DFT results

Q: What does RPBE on r²SCAN geometries give for Pt impurity in hexagonal TaSi2 (tantalum silicide) (space group #180) (Δμi ≤ 0 and vacancy E_f ≥ 0 as the only bounds on the rich limits, no limits from other compounds) (remark: the same calculation in r2SCAN missed its lab check)?
A: The equilibrium activation energy Q for diffusion via Si vacancies in the Ta-rich limit, measured from its lowest-energy site is 2.00 eV and the activation energy for Si-vacancy-mediated diffusion at equilibrium under Si-rich conditions, referenced to the most stable site is 2.67 eV.

Task: estimate the optB86b-vdW on r²SCAN geometries result for Li impurity in cubic CoSi2 (cobalt silicide) (space group #225) (Δμi ≤ 0 and vacancy E_f ≥ 0 as the only bounds on the rich limits, no limits from other compounds) (remark: the same calculation in r2SCAN missed its lab check; this route is in doubt).
Answer: equilibrium activation energy Q for diffusion via Si vacancies in the Co-rich limit, measured from its lowest-energy site 3.88 eV and activation energy for Si-vacancy-mediated diffusion at equilibrium under Si-rich conditions, referenced to the most stable site 5.22 eV